Q: What does r²SCAN give for O12 Sm6 Tc1 (R-3)?
A: The total magnetization excluding 4f moments is 1 μB per formula unit and the magnetic polarization J with 4f moments omitted is 0.042 T.

Q: What does r2SCAN+rVV10 give for Np1 Se4 Tl2 Tm1 (P2/m)?
A: The total magnetization excluding 4f moments is 0.00 μB per formula unit.

Task: estimate the r²SCAN result for Np1 O6 Pr2 (Pnnm).
Answer: total magnetization excluding 4f moments 1 μB per formula unit and magnetic polarization J with 4f moments omitted 0.071 T

Task: estimate the r²SCAN result for O12 Pr5 Ta2 (C2/m).
Answer: total magnetization excluding 4f moments 0.00 μB per formula unit

Task: estimate the r²SCAN result for Co2 Ge4 Tm3 (C2/m).
Answer: total magnetization excluding 4f moments 0.00 μB per formula unit

Q: What does r²SCAN give for Mn1 Nd1 O1 Sb1 (P4/nmm)?
A: The total magnetization excluding 4f moments is 0.00 μB per formula unit.

Q: What does r2SCAN+U give for Dy5 Mo2 O12 (C2)?
A: The total magnetization excluding 4f moments is 0.00 μB per formula unit.

Q: What does r²SCAN give for Ge5 Rh3 Sm2 (Ibam)?
A: The total magnetization excluding 4f moments is 0.00 μB per formula unit.

Q: What does r²SCAN give for C3 Cr2 Er2 (C2/m)?
A: The total magnetization excluding 4f moments is 0.00 μB per formula unit.

Task: estimate the r²SCAN result for Fe1 N3 Sm2 (Immm).
Answer: total magnetization excluding 4f moments 0.00 μB per formula unit

Q: What does r²SCAN give for Co1 Ge1 Ho1 (Pnma)?
A: The total magnetization excluding 4f moments is 0.00 μB per formula unit.

Task: estimate the r²SCAN result for Ra2SmReO6 (Fm-3m).
Answer: total magnetization excluding 4f moments 0.00 μB per formula unit

Q: What does r²SCAN give for TbFe5P3 (Pnma)?
A: The total magnetization excluding 4f moments is 0.00 μB per formula unit.

Q: What does r²SCAN give for NdCo3P2 (Pmmn)?
A: The total magnetization excluding 4f moments is 1.26 μB per formula unit, the magnetic polarization J with 4f moments omitted is 0.18 T and the percent spin polarization at the Fermi level excluding 4f moments is 35.

Q: What does r2SCAN+U give for Mo2 Na3 O6 Tb1 (C2/m)?
A: The total magnetization excluding 4f moments is 0.00 μB per formula unit.

Task: estimate the r²SCAN result for ErFe4Ge2 (Pnnm).
Answer: total magnetization excluding 4f moments 9.71 μB per formula unit, magnetic polarization J with 4f moments omitted 1.09 T and percent spin polarization at the Fermi level excluding 4f moments -14

Q: What does r²SCAN give for Co2 Dy6 Ga1 (Immm)?
A: The total magnetization excluding 4f moments is 0.00 μB per formula unit.

Q: What does r²SCAN give for B8 Cu1 Ho2 O16 (Pbam)?
A: The total magnetization excluding 4f moments is 1 μB per formula unit and the magnetic polarization J with 4f moments omitted is 0.044 T.

Q: What does r²SCAN give for Tb2Ru2O7 (Fd-3m)?
A: The total magnetization excluding 4f moments is 0.00 μB per formula unit.

Task: estimate the r2SCAN+rVV10 result for Tb6FeSb2 (P-62m).
Answer: total magnetization excluding 4f moments 0.50 μB per formula unit, magnetic polarization J with 4f moments omitted 0.024 T and percent spin polarization at the Fermi level excluding 4f moments -27

Q: What does r2SCAN+U give for Fe5 O12 Sm3 (Ia-3d)?
A: The total magnetization excluding 4f moments is 5 μB per formula unit and the magnetic polarization J with 4f moments omitted is 0.24 T.

Q: What does r²SCAN give for Co3 Dy1 P2 (Pmmn)?
A: The total magnetization excluding 4f moments is 1.12 μB per formula unit, the magnetic polarization J with 4f moments omitted is 0.17 T and the percent spin polarization at the Fermi level excluding 4f moments is 22.

Q: What does r2SCAN+rVV10 give for Er2 Pa1 Rb2 S6 (C2/m)?
A: The total magnetization excluding 4f moments is 1 μB per formula unit and the magnetic polarization J with 4f moments omitted is 0.036 T.

Q: What does r2SCAN+rVV10 give for Nd2 Np1 S6 Tl3 (C2/m)?
A: The total magnetization excluding 4f moments is 0.00 μB per formula unit.

Task: estimate the r²SCAN result for Ge3 Li2 Tm3 (Cmcm).
Answer: total magnetization excluding 4f moments 0.93 μB per formula unit, magnetic polarization J with 4f moments omitted 0.068 T and percent spin polarization at the Fermi level excluding 4f moments 22